| compound | space group | case | theory | remark | ΔEf [eV] |
|---|---|---|---|---|---|
| Ti2HgC2 | P4mm | neutral C-on-Hg antisite, 40-atom supercell, referenced to the pure elements | r²SCAN | - | 2.72 |
| ZrCuSiAs | P4/nmm | neutral As monovacancy, 32-atom supercell, referenced to the pure elements | optB86b-vdW | doubtful: it includes the strain energy of another functional's geometry | 2.40 |
| zinc-blende InAs | F-43m | neutral In self-interstitial, 32-atom host supercell, In-rich regime | PBE | doubtful: it includes the strain energy of another functional's geometry | 3.00 |
| Hf5Ga3 | P6_3/mcm | neutral Hf monovacancy (15-fold site), 32-atom host supercell, Ga-rich regime | PBE | - | 2.73 |
| demicheleite-(I) (BiSI) | - | neutral Bi-on-S antisite, 24-atom supercell, referenced to the pure elements | PBE+D3(BJ) | - | 2.07 |
| SnSiGe2 | Pm | neutral Li at an interstitial site, 24-atom supercell, referenced to the pure elements | PET-OMAD-S (machine-learned potential) | - | -0.27 |
| Hf5CN4 | R-3m | neutral Hf monovacancy (site 1 of 3), 30-atom supercell, referenced to the pure elements | SevenNet-0 (machine-learned potential) | - | 2.33 |
| Hf2Ti3CN4 | R-3m | neutral Hf-on-Ti antisite (site 1 of 2), 40-atom supercell, referenced to the pure elements | r²SCAN | doubtful | -0.01 |
| cubic CdSe | F-43m | neutral Se-on-Cd antisite, 32-atom host supercell, Se-rich regime | SevenNet-l3i5 (machine-learned potential) | - | 1.10 |
| ZrTiNbN3 | Imm2 | neutral N monovacancy (site 1 of 3), 30-atom supercell, referenced to the pure elements | r²SCAN | - | 2.82 |
| PtTe2 | P-3m1 | neutral Te interstitial, 27-atom cell, Pt-rich | PBEsol | doubtful: it includes the strain energy of another functional's geometry | 3.33 |
| BaPtSi3 | I4mm | neutral C at an interstitial site, 25-atom supercell, referenced to the pure elements | PET-OMat-S (machine-learned potential) | - | 1.28 |
| Al2PAs | R3m | neutral Al monovacancy (next to 1 As and 3 P), 28-atom supercell, referenced to the pure elements | PBE+D3 | doubtful: it includes the strain energy of another functional's geometry | 4.97 |
| α-PbO | P4/nmm | neutral Pb monovacancy, -1.5% biaxial (001) strain, 32-atom supercell, O-rich conditions | LDA | - | 1.48 |
| PdPtTe2 | R3m | neutral Pt-on-Te antisite (next to 3 Pd), 28-atom supercell, referenced to the pure elements | LDA | doubtful: it includes the strain energy of another functional's geometry | 2.47 |
| W2MoSi6 | C222 | neutral Mo monovacancy, 36-atom supercell, referenced to the pure elements | PET-OMat-S (machine-learned potential) | - | 2.80 |